Computed values

Compound	System	Theory	Mean Al charge state from Bader partitioning, positive for electron loss [e]	Mean Gd charge state from Bader partitioning, positive for electron loss [e]	Mean N charge state from Bader partitioning, positive for electron loss [e]
wz-AlN with a cation-site Gd concentration of 8.33%	(0001) thin film under 0% biaxial strain, one quasirandom Al44Gd4N48 supercell	r²SCAN+rVV10	2.49	1.87	-2.44